Simulation summary

Compound  Symmetry  Functional  Remark  Mixing enthalpy with respect to Fm-3m NiSi2 and Fm-3m PdSi2 [meV per atom]
tetragonal NiPdSi4  P4/mmm, tetragonal  PET-OMat-S (machine-learned potential)  doubtful: the cell and its end members may not have kept one structure  12.89